First-principles data

A (001) slab of Ra₂CoO₃ [Immm] (spin polarization neglected) was studied in r2SCAN+rVV10, where its surface energy σ equals 0.48 J/m².
Within r²SCAN, a (0001) slab of Sc₄In₂O₉ [P-3c1] is found to have a surface energy σ of 1.42 J/m².
Within r2SCAN+rVV10, a (0001) slab of KNaSO₄ [P3m1] is found to have a surface energy σ of 0.52 J/m².
Within r2SCAN+U, a (10-1) slab of MgMnB₂O₅ [P-1] is found to have a surface energy σ of 0.69 J/m².
A (101) slab of AgInSiTe₄ [I-4] was studied in r2SCAN+rVV10 (remark: may be polar), where its surface energy σ equals 0.47 J/m².
The (211) surface of Zr4Pd2O [Fd-3m] was studied in GGA-PBEsol, where its surface energy σ equals 1.93 J/m².
Within r2SCAN+rVV10, a (121) slab of Ca₃YTi₄O₁₂ [Pm] is found to have a surface energy σ of 1.57 J/m².
The (100) surface of Zn2SiSe4 [I-4] was studied in r2SCAN+rVV10, where its surface energy σ equals 0.59 J/m².